DFT results

[PBE] Cd3STe2 (space group I-4m2, No. 119), +2% equibiaxial strain in (100), other strain components zero: strain energy Es = 6.596 meV/atom, mean biaxial stress (tension positive) = 1.696 GPa
[PET-MAD-S 1.6 (machine-learned potential)] wurtzite SiC, -1.2% [1-100] uniaxial strain: strain energy Es = 2.019 meV/atom, uniaxial stress σ (positive in tension) = -5.224 GPa
[PET-OMAD-S (machine-learned potential)] Al5Co2 (space group P63/mmc, No. 194), under biaxial strain of +1.5% in the (0001) plane: strain energy Es = 4.827 meV/atom, mean biaxial stress (tension positive) = 3.727 GPa
[r2SCAN] ordered InP0.25As0.75 (space group R3m, No. 160), +1.2% [11-20] uniaxial strain: strain energy Es = 0.983 meV/atom, uniaxial stress σ (positive in tension) = 0.948 GPa
[PBE] ordered Cd0.5Zn0.5Se0.5Te0.5 (space group P3m1, No. 156), under biaxial strain of +3% in the (10-10) plane: strain energy Es = 12.06 meV/atom, mean biaxial stress (tension positive) = 2.200 GPa
[r2SCAN] ordered Sc0.8In0.2N (space group I4/m, No. 87), under biaxial strain of +1% in the (001) plane: strain energy Es = 2.642 meV/atom, mean biaxial stress (tension positive) = 3.855 GPa
[non-SCC DFTB (tight binding)] α-quartz SiO2 (space group P3221, No. 154), -1.2% [0001] uniaxial strain: strain energy Es = 0.391 meV/atom, uniaxial stress σ (positive in tension) = -0.842 GPa
[rigid-ion Morse (force field)] tetragonal SnSrO3, under biaxial strain of -3% in the (100) plane: strain energy Es = 24.86 meV/atom, mean biaxial stress (tension positive) = -10.39 GPa
[PET-OMAD-S (machine-learned potential)] HfTiSi (space group P63/mmc, No. 194), under biaxial strain of +1.2% in the (0001) plane: strain energy Es = 4.369 meV/atom, mean biaxial stress (tension positive) = 3.483 GPa
[CHGNet 0.3.0 (machine-learned potential)] ordered ZnS0.2Se0.4Te0.4 (space group Imm2, No. 44), -2.4% [100] uniaxial strain: strain energy Es = 1.422 meV/atom, uniaxial stress σ (positive in tension) = -0.736 GPa
[PET-OMat-S (machine-learned potential)] FeScGe (space group P-62m, No. 189), under biaxial strain of +0.5% in the (10-10) plane: strain energy Es = 0.420 meV/atom, mean biaxial stress (tension positive) = 0.865 GPa
[r2SCAN] alpha-alane (AlH3), under biaxial strain of -1.5% in the (10-10) plane: strain energy Es = 1.581 meV/atom, mean biaxial stress (tension positive) = -1.993 GPa
[vdW-DF2] CdHgBe3Se5 (space group Imm2), -1.2% uniaxial strain along [100] (remark: doubtful: it includes the strain energy of another functional's geometry): strain energy Es = -11.29 meV/atom
[PET-OMAD-S (machine-learned potential)] WMoN2 (space group P-3m1), -1.5% uniaxial strain along [1-100]: strain energy Es = 3.014 meV/atom, uniaxial stress σ (positive in tension) = -6.933 GPa
[PBE] spinel Ga2MgO4, under biaxial strain of -2% in the (001) plane: strain energy Es = 5.311 meV/atom, mean biaxial stress (tension positive) = -3.991 GPa
[PBE] ordered Sn0.5Si0.5O2 (space group C2, No. 5), +1% [100] uniaxial strain: strain energy Es = 0.080 meV/atom, uniaxial stress σ (positive in tension) = 0.372 GPa
[PET-OMat-S+D3(BJ) (machine-learned potential)] ordered Hf0.75Zr0.25O2 (space group P-4m2, No. 115), +1.5% [100] uniaxial strain: strain energy Es = 1.823 meV/atom, uniaxial stress σ (positive in tension) = 3.523 GPa
[PET-OMat-S (machine-learned potential)] HfSiSe (space group P4/nmm), +1% biaxial strain in the (001) plane: strain energy Es = 1.201 meV/atom, mean biaxial stress (tension positive) = 1.306 GPa
[r2SCAN] ZnHg2Te3 (space group C2, No. 5), under biaxial strain of -1% in the (100) plane: strain energy Es = 0.564 meV/atom, mean biaxial stress (tension positive) = -0.290 GPa
[MACE-MPA-0+D3(BJ) (machine-learned potential)] ordered InGa0.5Al0.5O3 (space group R3, No. 146), +2% [0001] uniaxial strain: strain energy Es = 2.821 meV/atom, uniaxial stress σ (positive in tension) = 4.168 GPa
[PBEsol] WRu3O8 (space group R-3, No. 148), +2.4% equibiaxial strain in (0001), other strain components zero (remark: doubtful): strain energy Es = 22.09 meV/atom
[PBEsol] Cu10HfSr (space group P6/mmm, No. 191), under biaxial strain of +0.75% in the (10-10) plane: strain energy Es = 0.578 meV/atom
[PBEsol] AgAu2N (space group P4/mmm), +1% biaxial strain in the (001) plane, other dimensions held: strain energy Es = 3.354 meV/atom, mean biaxial stress (tension positive) = 2.927 GPa
[PBEsol] GeBi2Te4, sheet, -0.8% biaxial strain in its plane: strain energy Es = 0.977 meV/atom, mean in-plane 2D stress (positive = tensile) = -0.882 N/m
[r2SCAN] In4CdAs4S (space group R3m, No. 160), under biaxial strain of +1% in the (10-10) plane: strain energy Es = 1.725 meV/atom, mean biaxial stress (tension positive) = 1.018 GPa
[Stillinger-Weber (force field)] cubic ZnSe, under biaxial strain of -3% in the (001) plane: strain energy Es = 12.27 meV/atom, mean biaxial stress (tension positive) = -3.081 GPa
[PBEsol] AlScO3 (space group R32, No. 155), +0.5% [0001] uniaxial strain: strain energy Es = 0.176 meV/atom, uniaxial stress σ (positive in tension) = 1.273 GPa
[PBEsol] Si2N2O (space group Cmc21, No. 36), +3.6% equibiaxial strain in (010), other strain components zero: strain energy Es = 35.80 meV/atom, mean biaxial stress (tension positive) = 13.29 GPa
[PET-OMAD-S (machine-learned potential)] Cd2Zn3S5 (space group R3m), +2.4% biaxial strain in the (0001) plane: strain energy Es = 8.692 meV/atom, mean biaxial stress (tension positive) = 2.670 GPa
[LDA] B20 CoSi (space group P213, No. 198), +1% equibiaxial strain in (001), other strain components zero: strain energy Es = 3.547 meV/atom, mean biaxial stress (tension positive) = 5.429 GPa
[GFN1-xTB (tight binding)] ordered Ga0.75Al0.25N (space group P3m1, No. 156), +1.6% strain along the [0001] axis, no transverse cell relaxation: strain energy Es = 1.978 meV/atom, uniaxial stress σ (positive in tension) = 3.001 GPa
[EAM (force field)] B2 AlCo (space group Pm-3m, No. 221), under biaxial strain of -0.5% in the (001) plane: strain energy Es = 0.075 meV/atom, mean biaxial stress (tension positive) = -0.156 GPa